We ran PET-OMat-S (machine-learned potential) on Na incorporated on the Si sublattice in Hf2Si (No. 140) (1 in 8) and found that its ΔE_sub is 5.16 eV.

When NbOBr2 (No. 2) is calculated with r²SCAN+D3(BJ), the mean atomic volume is 22.9 Å³/atom.

When the (100) surface plane of ordered HgSe0.5Te0.5 (No. 115) (11.2 Å film) is calculated with r²SCAN, the CBM depth below vacuum is 4.69 eV.

We ran GGA-PBEsol on the (100) surface of In3Ga2PSb4 (Imm2) (8.8 Å film) and found that its CBM depth below vacuum is 4.06 eV.

We ran GGA-PBEsol on As incorporated on the Sn sublattice in Pt2SnSi2 (No. 194) (1 in 8) and found that its density of states within about 0.4 eV of the Fermi energy is 0.327 states/eV per atom.

We ran GGA-PBEsol on Au3Ag2 (No. 83) (remark: without LO-TO splitting) and found that its top zone-centre optical mode is 164 cm^-1.

When NbCoSi (No. 189) is calculated with GGA-PBEsol, the E_form is -0.71 eV/atom.

We ran GGA-PBEsol on the (010) surface plane of CaMg2S3 (No. 71) (10.8 Å film) and found that its surface energy γ is 0.43 J m⁻².